First-principles data

Within r²SCAN+rVV10, monoclinic LaGa (C2/m) is found to have a density of 6.68 g/cm³, an energy above competing phases of -5 meV/atom, a cohesive energy of 4.32 eV/atom and a states at Fermi level of 0.50 per eV per atom.